Simulation summary

Calculations on the reaction Ru(cyclo[CH2CHCHCHCHCH])(cymene)* → Ru(cymene)* + cyclo[CH2CHCHCHCHCH]* on Ru(10-15) (cymene: p-cymene) with optB88-vdW//rev-vdW-DF2 (remark: this method puts whole depositions too far uphill) yield a reaction energy for separately adsorbed reactants and products of -0.62 eV.
Calculations on the reaction O-H* + Ru(tmm)(CO)3 → O-Ru(CO)3(tmm·H)* (Ru(tmm)(CO)3 = tricarbonyl(trimethylenemethane)ruthenium) at a full inhibitor layer of bis(dimethylamino)dimethylsilane (bound by SiMe2(NMe2)2 + H* → SiC4H12N* + C2H7N; 1.9 per nm²) on OH-terminated disordered RuO$_{2}$ layer on Ru(0001) at 3.8 OH/nm², modelling native ruthenium oxide (slab cell with a surface area of 1.57 nm²) with optB88-vdW//r²SCAN+rVV10 (remark: not checked against measurements; its electronic state is in doubt; one patch of a glass that a learned potential made; other bonds change too) yield an energy of the adsorbed products relative to the separated reactants of 0.57 eV.
With RPBE//rev-vdW-DF2, we obtain for the bond-breaking step that turns adsorbed Al(CH$_{2}$CHCH$_{2}$)Cl$_{2}$ into adsorbed Al(CH$_{2}$CHCH$_{2}$)Cl plus chlorine adatom on Al/Rh-terminated RhAl(110) (remark: this method puts whole depositions too far uphill) a reaction energy for separately adsorbed reactants and products of -0.11 eV.
With rev-vdW-DF2, we obtain for the COOH* fragmentation step giving CO* + OH* on an IrAl(110) slab with an Al/Ir mixed termination (remark: not checked against measurements) a reaction energy for separately adsorbed reactants and products of -0.84 eV.
With RPBE//rev-vdW-DF2, we obtain for the reaction SiCl* + H* → HCl* + Si* on Si-terminated tetragonal MoSi2(112) precovered with 7.3 Si per nm² (1.24 nm² cell) (remark: not checked against measurements; the surface itself rearranges; the layer rearranges into a lower form than its reference; the search may have missed a lower arrangement of the layer) a reaction energy for separately adsorbed reactants and products of 1.56 eV.
Calculations on the etch step (*Ge)2(*GeF)GeF + F2(g) → (*Ge)2GeF2 + *GeF2 (F2 breaking the Ge-Ge dimer bond) on Ge(100)-(2×1):F with one F per dimer atom (1.28 nm² slab model) with HSE06-D3(BJ)//r²SCAN+rVV10 (remark: not checked against measurements) yield an E$_{rxn}$ (product minus isolated reactants) of -6.58 eV.
Calculations on the reaction Cu(acac)2* → Cu(acac)* + acac* on Al-terminated θ-CuAl2(001) precovered with 10.9 O per nm² (1.83 nm² cell, acac: acetylacetonate) with optB88-vdW//rev-vdW-DF2 (remark: this method puts whole depositions too far uphill; the surface itself rearranges; the layer rearranges into a lower form than its reference; an adsorbed state may be short-lived; it may split as it lands; a bond is so stretched that an adsorbate may be little more than its pieces; the layer rearranges into a higher form than its reference, and a lower one may exist; the layer has a lower arrangement that the search missed) yield a reaction energy for separately adsorbed reactants and products of -2.45 eV.
With optB88-vdW//rev-vdW-DF2, we obtain for NiCl$_{2}$* + SiI$_{3}$* → NiCl* + SiClI$_{3}$* on NiSi(111) (Ni/Si termination) (remark: this method puts whole depositions too far uphill) a reaction energy for separately adsorbed reactants and products of 0.95 eV.
Calculations on the reaction RuCp2 → C10H9Ru* + H* (by C-H scission; RuCp2 = bis(cyclopentadienyl)ruthenium) at a full inhibitor layer of acetic acid (bound by AcOH → C2H3O2* + ½ H2; 6.7 per nm²), less one molecule per cell, on bare copper(111) (slab cell with a surface area of 1.48 nm²) with optB88-vdW//r²SCAN+rVV10 (remark: not checked against measurements; the inhibitors move aside, over an unknown barrier) yield an energy of the adsorbed products relative to the separated reactants of 1.75 eV.
With rev-vdW-DF2//r²SCAN+rVV10, we obtain for the reaction [C7H18NO2Si]* + Ru(tmm)(CO)3 → [C7H18NO2Si]Ru(tmm)(CO)2* + CO (Ru(tmm)(CO)3 = tricarbonyl(trimethylenemethane)ruthenium) at a full inhibitor layer of (3-aminopropyl)triethoxysilane (bound by APTES + H* → SiC7H18NO2* + C2H6O; 1.4 per nm²) on amorphous SiO$_{2}$ with 4.1 OH per 100 Å² of surface (slab cell with a surface area of 1.45 nm²) (remark: not checked against measurements; one patch of a glass that a learned potential made; other bonds change too; the slab has a lower form) an energy of the adsorbed products relative to the separated reactants of 0.29 eV and a ΔE$_{r}$ for non-interacting reactants going to non-interacting products of 0.30 eV.
Calculations on the reaction HfI4 → HfI4* (between the inhibitors) at a full inhibitor layer of bis(dimethylamino)dimethylsilane (bound by SiMe2(NMe2)2 → SiC4H12N* + C2H6N*; 1.3 per nm²) on bare W(110) (1.48 nm² cell) with optB88-vdW//r²SCAN+rVV10 (remark: not checked against measurements; the inhibitors move aside, over an unknown barrier) yield an energy of the adsorbed products relative to the separated reactants of -1.06 eV.
With RPBE//rev-vdW-DF2, we obtain for H loss from cyclo[CH(CH$_{2}$CH$_{3}$)CH$_{2}$CH$_{2}$CH$_{2}$CH$_{2}$]* to the surface, giving cyclo[C(CH$_{2}$CH$_{3}$)CH$_{2}$CH$_{2}$CH$_{2}$CH$_{2}$]* + H*, on Rh(211) (remark: not checked against measurements) a reaction energy for separately adsorbed reactants and products of -0.03 eV.